r2SCAN meta-GGA run on lithium niobium boride (LiNbB₄) in No. 191, spin-orbit: if heavy finished: logarithmic mean energy of the phonons that couple in r2SCAN, with any correction for spin-orbit coupling = 48.0 meV, product of λ and the phonons' mean square energy in r2SCAN, with any correction for spin-orbit coupling = 582 meV²
r2SCAN meta-GGA run on Tl2AgInSb2Te2Se4 in P-3m1, (10-12) surface (remark: perhaps lowered by a distortion) finished: surface energy = 0.28 J/m2
r2SCAN meta-GGA run on yttrium aluminum silicide (YAlSi) in No. 63 finished: shear modulus = 69 GPa, Young's modulus = 166 GPa
r2SCAN meta-GGA run on calcium aluminum carbide (CaAl₃C₃) in No. 194 finished: density = 2.95 g/cm³, energy above competing phases = 161 meV/atom, cohesive energy = 5.25 eV/atom, states at Fermi level = 0.50 per eV per atom
r²SCAN+rVV10, Reuss's bound at 300 K run on sodium carbide (NaC₃) in No. 164 finished: Reuss bulk modulus at 300 K by r2SCAN = 25.2 GPa
r2SCAN meta-GGA run on lanthanum gold bismuth antimonide (La₃Au₃BiSb₃) in No. 160 (remark: without scattering by electrons; metallic, and in good metals electrons carry most of the heat; the lattice part leaves out scattering by electrons, so may be too high) finished: lattice thermal conductivity along a at 300 K by the Boltzmann equation in r2SCAN = 0.87 W/(m K), lattice thermal conductivity along b at 300 K by the Boltzmann equation in r2SCAN = 0.87 W/(m K), lattice thermal conductivity along c at 300 K by the Boltzmann equation in r2SCAN = 0.32 W/(m K), mean lattice thermal conductivity with one isotope of each element at 300 K by the Boltzmann equation in r2SCAN = 0.69 W/(m K), lattice thermal conductivity in its best direction at 300 K by the Boltzmann equation in r2SCAN = 0.87 W/(m K)
r2SCAN meta-GGA run on silver magnesium tin telluride (Ag₂MgSnTe₄) in No. 82 finished: volume = 33.6 Å³/atom
r2SCAN meta-GGA run on lithium copper manganese telluride (LiCu₂Mn₆Te₉) in No. 59 finished: formation energy = -0.46 eV/atom